First-principles data

CsCl-type PdMn was studied in r2SCAN meta-GGA (remark: not the ground state), where its magnetic moment per atom equals 2.27 μ_B/atom.
Within GGA-PBEsol, the (11-20) surface of MnNiTe2 in R-3m (3.8 Å film) (remark: doubtful) is found to have a magnetic moment per atom of 0.75 μ_B/atom.
Within GGA-PBE, the (001) face of ZnMnTe2 in Pnnm (4.2 Å film) is found to have a magnetic moment per atom of 1.22 μ_B/atom.
The (111) face of fcc Co (10.2 Å film) was studied in PW91, where its magnetic moment per atom equals 1.65 μ_B/atom.
Within GGA-PBEsol, the (11-20) face of Co3Ru4 in R-3m (6.5 Å film) is found to have a magnetic moment per atom of 0.58 μ_B/atom.
Within HSE06 hybrid DFT, TaTiO4 in P21/c is found to have a magnetic moment per atom of 0.17 μ_B/atom.
Within GGA-PBEsol, the (11-20) face of CrAgSeTe in R3m (4.3 Å film) is found to have a magnetic moment per atom of 0.75 μ_B/atom.
The (110) surface of Mn2V2O7 in C2/m (15.0 Å film) was studied in PBE+U, where its magnetic moment per atom equals 0.91 μ_B/atom.
Within GGA-PBE, Co2FeMnB2 in Fmm2 is found to have a magnetic moment per atom of 0.80 μ_B/atom.
The (100) face of FeTiB2 in Pmn21 (9.1 Å film) was studied in AM05 (remark: not the ground state), where its magnetic moment per atom equals 0.17 μ_B/atom.
Within r2SCAN meta-GGA, the (110) face of MnCoFe2 in P4/mmm (3.9 Å film) is found to have a magnetic moment per atom of 2.85 μ_B/atom.
The (010) surface of FeCoNi in Imm2 (7.0 Å film) was studied in GGA-PBEsol, where its magnetic moment per atom equals 1.70 μ_B/atom.